Simulation summary

HSE06 on r²SCAN geometries gives an O atom (bonded to 3 Ga; 3.14 Å from the defect) at interstitial H (charge -1; as H on metal; nearest metals Ga at 1.6 Å, Ga at 3.3 Å, Ga at 3.4 Å, Ga at 3.5 Å and Ga at 3.5 Å) in amorphous Ga-Zn oxide (Ga:Zn = 2:1) (remark: such values missed their lab check; a learned potential made the glass; usually not the lowest form at this charge) a ¹⁷O QCC (C_Q) of 6.19 MHz. DFT (r2SCAN) gives an O atom (neighbours Ga at 1.85 Å (which has 5 O), Zn at 2.15 Å (4 O), In at 2.23 Å (6 O), In at 2.25 Å (5 O); 2.44 Å from the defect) at an O vacancy (charge +2; the missing O was bonded to 2 In and 1 Ga; nearest metals Ga at 2.3 Å, In at 2.5 Å, Zn at 2.6 Å, In at 2.9 Å and Zn at 3.2 Å) in amorphous InGaZnO₄ quenched at 3 K/ps (remark: such values missed their lab check; a learned potential made the glass; includes a lasting rearrangement of the glass) a ¹⁷O QCC (C_Q) of 3.80 MHz and an EFG asymmetry parameter η of 0.53. LAK on r²SCAN geometries gives an O atom (bonded to 4 Zn; 3.88 Å from the defect) at interstitial H (charge -1; as a hydroxyl; nearest metals Zn at 2.4 Å, Ga at 2.4 Å, Zn at 2.5 Å, Zn at 2.7 Å and Zn at 2.7 Å) in a-GaZnO (Ga:Zn = 1:5) (remark: such values missed their lab check; a learned potential made the glass; metals trap two of the electrons, and in HSE06 such forms are almost never as stable as charge +1; includes a lasting rearrangement of the glass) a ¹⁷O QCC (C_Q) of 1.56 MHz. DFT (r2SCAN) predicts that an O atom (bonded to 2 In and 2 Zn; 3.95 Å from the defect) at an O vacancy (charge 0; the missing O was bonded to 3 In and 1 Zn; nearest metals In at 1.2 Å, In at 2.2 Å, In at 2.4 Å, Zn at 2.6 Å and In at 3.6 Å) in a-InZnO (In:Zn = 2:1) (remark: such values missed their lab check; a learned potential made the glass; it may ionize in a larger cell) has a ¹⁷O QCC (C_Q) of 3.37 MHz and an EFG asymmetry parameter η of 0.48. DFT (r2SCAN) predicts that an O atom (bonded to 2 In and 2 Zn at 1.99 to 2.19 Å) in amorphous In-Zn oxide (In:Zn = 5:1) (defect-free, quenched sample 3) (remark: such values missed their lab check; a learned potential made the glass) has a ¹⁷O QCC (C_Q) of 1.31 MHz and an EFG asymmetry parameter η of 0.62. DFT (r2SCAN) predicts that an O atom (bonded to 2 Ga and 1 Zn; 2.94 Å from the defect) at an O vacancy (charge +2; the missing O was bonded to 2 In, 1 Ga and 1 Zn; nearest metals In at 2.3 Å, In at 2.5 Å, Ga at 2.5 Å, Zn at 2.5 Å and In at 3.3 Å) in amorphous 1:2:1 indium-gallium-zinc oxide (remark: such values missed their lab check; a learned potential made the glass) has a ¹⁷O QCC (C_Q) of 6.31 MHz and an EFG asymmetry parameter η of 0.26. LAK on r²SCAN geometries gives an O atom (bonded to 4 In; 3.19 Å from the defect) at an O vacancy holding one H (charge +1; as H on metal; the missing O was bonded to 2 In, 1 Ga and 1 Zn; nearest metals Ga at 1.9 Å, In at 2.3 Å, Zn at 2.5 Å, In at 2.7 Å and In at 3.9 Å) in amorphous 4:1:1 indium-gallium-zinc oxide (remark: such values missed their lab check; a learned potential made the glass) a ¹⁷O QCC (C_Q) of 1.84 MHz. LAK on r²SCAN geometries predicts that an O atom (bonded to 3 Ga; 3.05 Å from the defect) at an O vacancy (charge 0; the missing O was bonded to 3 Ga; nearest metals Ga at 1.6 Å, Ga at 1.7 Å, Ga at 2.3 Å, Ga at 3.2 Å and Ga at 3.3 Å) in amorphous Ga-Zn oxide (Ga:Zn = 5:1) (remark: such values missed their lab check; a learned potential made the glass; includes a lasting rearrangement of the glass) has a ¹⁷O QCC (C_Q) of 5.75 MHz. DFT (r2SCAN) gives an O atom (bonded to 2 In and 1 Ga; 2.93 Å from the defect) at interstitial H (charge -1; as H on metal; nearest metals In at 1.9 Å, In at 2.3 Å, Ga at 3.0 Å, Ga at 3.1 Å and In at 3.2 Å) in a-InGaO (In:Ga = 2:1) (remark: such values missed their lab check; a learned potential made the glass; usually not the lowest form at this charge) a ¹⁷O QCC (C_Q) of 5.97 MHz and an EFG asymmetry parameter η of 0.24. HSE06 on r²SCAN geometries gives an O atom (bonded to 4 In; 2.75 Å from the defect) at interstitial H (charge -1; as H on metal; nearest metals In at 1.9 Å, In at 2.1 Å, In at 2.9 Å, In at 3.3 Å and In at 3.4 Å) in amorphous In2O3 (remark: such values missed their lab check; a learned potential made the glass; usually not the lowest form at this charge) a ¹⁷O QCC (C_Q) of 2.04 MHz. DFT (r2SCAN) predicts that an O atom (bonded to 3 Ga and 1 Zn; to 3 Ga without the defect; 2.62 Å from the defect) at interstitial H (charge -1; as H on metal; nearest metals Ga at 1.6 Å, Zn at 2.7 Å, Ga at 3.1 Å, Ga at 3.2 Å and Zn at 3.3 Å) in amorphous In-Ga-Zn oxide (In:Ga:Zn = 1:4:1) (remark: such values missed their lab check; a learned potential made the glass; usually not the lowest form at this charge) has a ¹⁷O QCC (C_Q) of -3.18 MHz and an EFG asymmetry parameter η of 0.80. LAK on r²SCAN geometries gives an O atom (bonded to 2 Ga and 1 Zn; 1.67 Å from the defect) at interstitial H (charge +1; as a hydroxyl; nearest metals Ga at 2.4 Å, Ga at 2.5 Å, Ga at 2.5 Å, Zn at 2.6 Å and In at 3.1 Å) in amorphous 1:3:2 indium-gallium-zinc oxide (remark: such values missed their lab check; a learned potential made the glass) a ¹⁷O QCC (C_Q) of 3.20 MHz. LAK on r²SCAN geometries gives an O atom (bonded to 3 Ga; 3.00 Å from the defect) at an O vacancy holding two H (charge 0; as two H on metals; the missing O was bonded to 3 Ga; nearest metals Ga at 1.9 Å, Ga at 2.3 Å, Ga at 2.7 Å, Ga at 3.0 Å and Ga at 3.3 Å) in a-InGaO (In:Ga = 1:2) (remark: such values missed their lab check; a learned potential made the glass; includes a lasting rearrangement of the glass) a ¹⁷O QCC (C_Q) of 5.36 MHz. LAK on r²SCAN geometries gives an O atom (bonded to 1 Ga and 2 Zn; 3.56 Å from the defect) at interstitial H (charge -1; as a hydroxyl; nearest metals Ga at 2.3 Å, Zn at 2.4 Å, Zn at 2.6 Å, Zn at 2.7 Å and Zn at 2.9 Å) in a-GaZnO (Ga:Zn = 1:1) (remark: such values missed their lab check; a learned potential made the glass; metals trap two of the electrons) a ¹⁷O QCC (C_Q) of 3.10 MHz. DFT (r2SCAN) gives an O atom (bonded to 2 In and 2 Zn; 2.61 Å from the defect) at an O vacancy with one H 2.9 Å away (charge -1; as H on metal; the missing O was bonded to 1 In and 3 Zn; the metals nearest to the vacant site are Zn at 1.5 Å, Zn at 1.6 Å, Zn at 1.9 Å, In at 2.7 Å and In at 2.9 Å) in a-InZnO (In:Zn = 1:2) (remark: such values missed their lab check; a learned potential made the glass; metals trap two of the electrons, and in HSE06 such forms are almost never as stable as charge +1) a ¹⁷O QCC (C_Q) of 1.84 MHz and an EFG asymmetry parameter η of 0.77. HSE06 on r²SCAN geometries gives an O atom (bonded to 3 In and 1 Ga at 1.87 to 2.32 Å) in amorphous 3:2:1 indium-gallium-zinc oxide (defect-free, quenched sample 7) (remark: such values missed their lab check; a learned potential made the glass) a ¹⁷O QCC (C_Q) of 4.50 MHz.